First-principles data

Task: estimate the B3LYP-D4/C-PCM with no outer waters result for aqueous [CuF3]²⁻ (distorted T-shaped, singlet).
Answer: zero-point energy (ZPE) 8.4 kJ mol⁻¹, harmonic vibrational wavenumber of the in-phase Cu–ligand stretch 377 1/cm and CN of Cu 3

Task: estimate the B3LYP-D4/C-PCM with no outer waters result for the [Au(S₂O₃)₂]³⁻ anion in water (linear, singlet, ligand bound by 2 S; ligand, in any protonation state: thiosulfate).
Answer: zero-point energy (ZPE) 75.2 kJ mol⁻¹ and CN of Au 2

Task: estimate the B3LYP-D4/C-PCM with no outer waters result for [NbCl₆]⁻(aq) (octahedral, singlet).
Answer: zero-point energy (ZPE) 18.3 kJ mol⁻¹, harmonic vibrational wavenumber of the in-phase Nb–ligand stretch 356 1/cm and CN of Nb 6

Task: estimate the B3LYP-D4/C-PCM with no outer waters result for aqueous [WOF5]⁻ (octahedral, singlet).
Answer: zero-point energy (ZPE) 35.1 kJ mol⁻¹ and CN of W 6

Task: estimate the B3LYP-D4/C-PCM with no outer waters result for aqueous [MoO2F4]²⁻ (octahedral, singlet).
Answer: zero-point energy (ZPE) 34.8 kJ mol⁻¹ and CN of Mo 6

Task: estimate the B3LYP-D4/C-PCM with no outer waters result for the aqueous SO₃²⁻ ion (singlet; ligand, in any protonation state: sulfite).
Answer: zero-point energy (ZPE) 24.2 kJ mol⁻¹

Q: What does B3LYP-D4/C-PCM with no outer waters give for the [AsO₄]³⁻ anion in water (tetrahedral, singlet)?
A: The zero-point energy (ZPE) is 27.2 kJ mol⁻¹, the harmonic vibrational wavenumber of the in-phase As–ligand stretch is 753 1/cm and the CN of As is 4.

Q: What does B3LYP-D4/C-PCM with no outer waters give for [AgI₂]⁻(aq) (linear, singlet)?
A: The zero-point energy (ZPE) is 2.4 kJ mol⁻¹, the harmonic vibrational wavenumber of the in-phase Ag–ligand stretch is 113 1/cm and the CN of Ag is 2.

Q: What does B3LYP-D4/C-PCM with no outer waters give for aqueous [SnF3]⁻ (trigonal pyramidal, singlet)?
A: The zero-point energy (ZPE) is 10.3 kJ mol⁻¹, the harmonic vibrational wavenumber of the in-phase Sn–ligand stretch is 434 1/cm and the CN of Sn is 3.

Task: estimate the B3LYP-D4/C-PCM with no outer waters result for [CrOF₅]⁻(aq) (octahedral, singlet).
Answer: zero-point energy (ZPE) 36.7 kJ mol⁻¹ and CN of Cr 6

Task: estimate the B3LYP-D4/C-PCM with no outer waters result for the C₂H₂N₃⁻ anion in water (singlet; ligand, in any protonation state: 1,2,3-triazole).
Answer: zero-point energy (ZPE) 119.5 kJ mol⁻¹

Task: estimate the B3LYP-D4/C-PCM with no outer waters result for the [CoCl₆]³⁻ anion in water (octahedral, singlet) (remark: a closed shell was kept, though an open one is lower).
Answer: zero-point energy (ZPE) 17.1 kJ mol⁻¹, harmonic vibrational wavenumber of the in-phase Co–ligand stretch 254 1/cm and CN of Co 6

Task: estimate the B3LYP-D4/C-PCM with no outer waters result for aqueous [ReO3(O2)]⁻ (roughly trigonal bipyramidal, singlet, ligand bound by 2 O; ligand, in any protonation state: peroxide).
Answer: zero-point energy (ZPE) 37.3 kJ mol⁻¹ and CN of Re 5

Q: What does B3LYP-D4/C-PCM with no outer waters give for aqueous [GeF3]⁻ (trigonal pyramidal, singlet)?
A: The zero-point energy (ZPE) is 12.3 kJ mol⁻¹, the harmonic vibrational wavenumber of the in-phase Ge–ligand stretch is 506 1/cm and the CN of Ge is 3.

Q: What does B3LYP-D4/C-PCM with no outer waters give for aqueous [WF7]⁻ (capped octahedral, singlet)?
A: The zero-point energy (ZPE) is 42.0 kJ mol⁻¹, the harmonic vibrational wavenumber of the in-phase W–ligand stretch is 681 1/cm and the CN of W is 7.

Task: estimate the B3LYP-D4/C-PCM with no outer waters result for aqueous C6H6NO6³⁻ (singlet; ligand, in any protonation state: nitrilotriacetate).
Answer: zero-point energy (ZPE) 333.8 kJ mol⁻¹